Simulation summary

We ran DFT-PBEsol on orthorhombic CaCuIn₂ (space group Cmcm) (at 2 GPa) (remark: without LO-TO splitting) and found that its top optical phonon is 199 cm⁻¹. When rhombohedral Cd₄SSeTe₂ (space group R3m) ((0001)-plane biaxial strain: +0.5%) is calculated with PET-MAD-S 1.6 (machine-learned potential) (remark: without LO-TO splitting), the top optical phonon is 264 cm⁻¹.